- TaV2W2Mo (Amm2): HSE formation enthalpy -0.08 eV atom⁻¹
- K2PbSe2O8 (R-3m): rVV10 (remark: doubtful: it includes the strain energy of another functional's geometry) formation enthalpy -1.31 eV atom⁻¹
- GaNbF6 (Fm-3m): HSE formation enthalpy -2.91 eV atom⁻¹
- TiV2Rh9 (P-3m1): r²SCAN formation enthalpy -0.51 eV atom⁻¹
- TiPtAg (P4/nmm): GGA-PBEsol formation enthalpy -0.54 eV atom⁻¹
- Zr5TiSi4 (P4/m): HSE formation enthalpy -0.95 eV atom⁻¹
- Mn2GaGe (I4mm): r²SCAN+rVV10 formation enthalpy -0.07 eV atom⁻¹
- TiCu2Zn (Fm-3m): WC (remark: doubtful: it includes the strain energy of another functional's geometry) formation enthalpy -0.20 eV atom⁻¹
- RhCu2Zn4 (I4/mmm): r²SCAN formation enthalpy -0.22 eV atom⁻¹
- TiVW2N4 (Amm2): PET-OMAD-S (machine-learned potential) formation enthalpy -1.10 eV atom⁻¹
- Ti2NSb (P63/mmc): GGA-PBEsol formation enthalpy -1.20 eV atom⁻¹
- Ni2AuIn (P4/mmm): PET-OMat-S (machine-learned potential) formation enthalpy -0.11 eV atom⁻¹